the cleavage of the Si–H bond in SiH(SiH3)2-H (Si cluster model) by aqueous OH⁻ (2 additional explicit water molecules, 1 M etchant, associative mechanism) was studied in ωB97M-V/C-PCM//B3LYP-D4 (remark: this method missed its lab check; no saddle was found, so a constrained structure stands in for it), where its ΔG of TS2 vs. separated reactants (Si–H cleavage, 25 °C) equals 49.9 kJ/mol.

Within harmonic transition-state theory on rev-vdW-DF2, the elementary step *Al(CH3)3Cl + *RuCl3 → *Al(CH3)2Cl + *Ru(CH3)Cl3 on the Ru(0001) surface (remark: this method missed its lab check on barriers; a bond is so stretched that an adsorbate may be little more than its pieces; the barrier may be far too high, as the path may not begin at the reactant's lowest pose; the path may not begin at the reactant's pose; only an estimate, as no saddle converged) is found to have a log10 of the forward rate coefficient in s⁻¹ per surface site at 200 °C, for unit coverages of the reactants of -2.1, a log10 of the forward rate coefficient in s⁻¹ per surface site at 300 °C, for unit coverages of the reactants of 0.8 and a log10 of the forward rate coefficient in s⁻¹ per surface site at 400 °C, for unit coverages of the reactants of 2.8.